DFT results

1. SrMg3GeN4 in Cm, No. 8: r2SCANh E_f -0.83 eV/atom